Computed values

Task: estimate the r²SCAN+rVV10 result for Ga2BaPo4 (I422, No. 97).
Answer: E above hull 6 meV atom⁻¹, crystal binding energy relative to isolated atoms 3.28 eV/atom, density ρ 7.12 g cm⁻³ and formation energy E_f calculated with spin–orbit coupling (SOC) -0.607 eV/atom